Formula  Case  Method  Fraction of the mode's kinetic energy localized on the defect's S atom  Fraction of the mode's kinetic energy localized on the defect's Si atom  Kinetic energy fraction of the mode localised on the largest contributor of the 3 Ga neighbours at 2.34 Å from the defect S  Fraction of the mode's kinetic energy on a Ga atom 2.34 Å from the defect's S atom (2nd largest fraction among 3 such atoms)  Mode KE fraction on one Ga at 2.34 Å from defect S (3rd highest of 3 values)  Mode kinetic energy fraction on As at 2.44 Å from the defect Si atom (higher value of 2 such neighbors)
gallium monoarsenide  S–Si defect pair (S<sub>As</sub>–Si<sub>Ga</sub>), charge 0, C3v symmetry, local vibrational mode: the highest of 3, shared by the defect's S and Si, 2-fold degenerate  DFT-r2SCAN  0.59  0.17  0.04  0.04  0.04  0.02